Simulation summary

r2SCAN gives KAgO₂ (potassium silver oxide) (Pmmm, No. 47) an electron effective mass m* of 0.86 m_0.
r²SCAN+rVV10 predicts that LiSnBr₃ (lithium tin bromide) (Cmc2₁, No. 36) has an electron effective mass m* of 0.82 m_0.
r²SCAN+U gives Na₂Cr(CO₃)(PO₄) (P2₁/m, No. 11) an electron effective mass m* of 5.80 m_0.
r²SCAN+rVV10 predicts that BaYAuTeSe₂ (Cmcm, No. 63) has an electron effective mass m* of 0.81 m_0.
r²SCAN+rVV10 predicts that Rb₃K₃PuBr₈ (rubidium potassium plutonium bromide) (R3̄m, No. 166) has an electron effective mass m* of 0.39 m_0.
r2SCAN gives yttrium scandium aluminium garnet (Ia3̄d, No. 230) an electron effective mass m* of 1.00 m_0.
r²SCAN+rVV10 gives SbS₈Cl₃ (P1̄, No. 2) an electron effective mass m* of 2.90 m_0.
r2SCAN gives Sr₈PtSi₂O₁₄ (C2, No. 5) an electron effective mass m* of 3.90 m_0.
r2SCAN predicts that TlAgHfS3 (P21/m) has an electron effective mass m* of 1.10 m_0.
r2SCAN predicts that ScTiTaO₆ (scandium titanium tantalum oxide) (P4₂nm, No. 102) has an electron effective mass m* of 2.40 m_0.
r²SCAN+U gives Ce4FeO10 (P2/c) an electron effective mass m* of 1.90 m_0.
r2SCAN gives Sc2AlCrS6 (R3) an electron effective mass m* of 2.00 m_0.
r2SCAN gives Cs2Sn2Ge2O7 (P-3m1) an electron effective mass m* of 0.66 m_0.
r²SCAN+rVV10 predicts that Tl₃SbS₄ (P1̄, No. 2) has an electron effective mass m* of 0.40 m_0.
r2SCAN predicts that monoclinic palladium diselenide has an electron effective mass m* of 0.22 m_0.
r2SCAN gives Cs₂TiPo₃O₁₂ (R3̄m, No. 166) an electron effective mass m* of 0.47 m_0.